DFT results

According to G₀W₀@r2SCAN, CaLa2Te4 in I-42d has a theoretical smallest vertical QP gap minus fundamental QP gap (G₀W₀ without e–h interaction) of 0.02 eV.
According to r2SCAN, Bi2TeI in R-3m has a width of the photon-energy interval showing hyperbolic behaviour of 0.00 eV, a CIE 1976 a,b chroma of 6, a CIE 1976 lightness (L*) of 76, a CIELAB a* of -1, a b* (yellowness/blueness) of -6 and a planar-surface α_s of 51 %.